Q: What does PET-OMat-S (machine-learned potential) give for Rh_Zn⁰ in Sr2Rh3Zn (space group R-3m, No. 166) (24-atom supercell, referenced to the pure elements)?
A: The E_f is 0.40 eV.

Q: What does PBEsol+DMFT give for a two-dimensional crystal of manganese disulphide (MnS2)?
A: The maximum PM-phase persistent d-shell moment is 3.162 μB and the maximum equal-time d-shell moment is 3.395 μB.

Q: What does r²SCAN give for Au_Zn in Ti2CoZn (space group P4/mmm, No. 123) (1 out of 8) (remark: doubtful: the cells may be in different spin or electronic states, so their differences needn't come from the stated change)?
A: The energy of substitution is -2.72 eV.

Q: What does r2SCAN+rVV10 give for Fe_Cu in Hf4PdCu (space group Cmmm, No. 65) (1 out of 6)?
A: The density of states N(E) averaged over approximately E_F ± 0.4 eV is 0.647 states/eV per atom.

Q: What does HSE06 give for Ba2CuP2O8 (001) (space group C2/m, No. 12) (19.8 Å thick layer) (remark: not the ground state)?
A: The average nearest-neighbor distance is 1.733 angstrom, the film thickness (nucleus to nucleus) is 17.83 angstrom and the min. internuclear distance is 1.506 angstrom.

Task: estimate the SOGGA result for Cu_Fe (site 1 of 2) in Fe3Ni (space group I4/mmm, No. 139) (1 out of 27).
Answer: density of states N(E) averaged over approximately E_F ± 0.4 eV 1.228 states/eV per atom, spin polarization near the Fermi level -17.42 %, cell spin magnetic moment 68.36 μB and largest local magnetic moment (spin contribution) 2.482 μB

Task: estimate the r2SCAN+SOC result for v_Sc⁰ (next to 4 As and 2 Se) in Sc5As4Se (space group I4/m, No. 87) (simulation box of 30 atoms).
Answer: density of states N(E) averaged over approximately E_F ± 0.4 eV 0.139 states/eV per atom

Q: What does r2SCAN+SOC give for C_i⁰ in Ca2Pt4NiGe3 (space group P-4m2, No. 115) (30-atom supercell, referenced to the pure elements) (remark: doubtful: it includes the strain energy of another functional's geometry)?
A: The E_f is 2.16 eV.

Q: What does rev-vdW-DF2 give for ZrPdSn (010) (space group Pnma, No. 62) (4.5 Å thick layer)?
A: The vacuum work function is 4.57 eV.

Task: estimate the rVV10 result for a neutral F interstitial in MgSnO2 (space group Aem2) (32-atom cell).
Answer: largest displacement of a host atom 0.196 angstrom

Q: What does HSE12 give for Co4Ga3Ge (110) (space group P4/mmm, No. 123) (4.0 Å thick layer)?
A: The calculated energy gap is 0.00 eV.

Q: What does BEEF-vdW give for LuCuAl (space group P-62m, No. 189) (remark: doubtful)?
A: The density of states N(E) averaged over approximately E_F ± 0.2 eV is 0.455 states/eV per atom.

Task: estimate the r2SCAN+D3(BJ) result for S_O (3-fold site) in K3NaMo2O8 (space group P-3m1, No. 164) (1 out of 24).
Answer: energy of substitution 2.21 eV

Q: What does OFR2 give for MoRu6Co3 (space group P3m1) (remark: doubtful: it includes the strain energy of another functional's geometry)?
A: The ΔE_f is 0.12 eV per atom.

Q: What does mTASK give for As_C (2-fold site) in K3CuC4N4 (space group R3c, No. 161) (1 out of 8)?
A: The cell spin magnetic moment is 1 μB and the largest local magnetic moment (spin contribution) is 0.422 μB.

Q: What does HSE06 give for Zr_i⁰ in zirconium monophosphide (ZrP) (space group R3m, No. 160) (supercell size: 28 atoms, chemical potential limit: P-rich) (remark: doubtful: it includes the strain energy of another functional's geometry)?
A: The E_f is 6.92 eV.